| Formula | Space group | Functional | Formation enthalpy [eV/atom] |
|---|---|---|---|
| SnGeSSe3 | Cm | PET-OMAD-S+D3(BJ) (machine-learned potential) | -0.32 |